Ag2 Al1 F5(010) [No. 71] (14.0 Å thick film) was studied in r²SCAN, where its VBM depth below vacuum equals 7.1 eV.

A sheet of HfZrS3Se [C2/m] (1 layer) was studied in MGGAC (remark: doubtful), where its VBM depth below vacuum equals 6.9 eV.

anti-B-sesquioxide-type magnesium nitride(100) [No. 12] (15.3 Å thick film) was studied in GGA-PBEsol, where its VBM depth below vacuum equals 4.2 eV.

Within r²SCAN, the (100) surface of AgBiF4 [I41md] (11.5 Å film) is found to have a VBM depth below vacuum of 5.9 eV.

The (001) surface of IrPTe [Pbca] (18.3 Å film) was studied in r²SCAN+SOC, where its VBM depth below vacuum equals 5.0 eV.

A 2D sheet of S1 Se3 Sn1 Zr1 [No. 6] (N = 2 layers) was studied in rev-vdW-DF2 (remark: doubtful), where its VBM depth below vacuum equals 6.1 eV.

Within GGA-PBEsol, a (100) surface slab of magnesium tin nitride (~9 Å thick ({10-10} of the parent hexagonal lattice)) is found to have a VBM depth below vacuum of 4.8 eV.

A 2D sheet of Hf1 Se1 Te1 [No. 6] (number of layers: 1) was studied in r²SCAN+D3(BJ), where its VBM depth below vacuum equals 4.9 eV.

Within r²SCAN+rVV10, Al2 As1 In1 Sb2(010) [No. 44] (12.9 Å thick film) is found to have a VBM depth below vacuum of 5.2 eV.

The (11-20) surface of SrMg2P2 [P-3m1] (8.6 Å film) was studied in HSE12s, where its VBM depth below vacuum equals 4.7 eV.

Within LDA, a 2D sheet of H2 Li1 N1 [No. 15] (number of layers: 1) is found to have a VBM depth below vacuum of 4.5 eV.

Within r²SCAN, Ca1 I6 K1 Sb1(11-20) [No. 149] (3.9 Å thick film) is found to have a VBM depth below vacuum of 6.3 eV.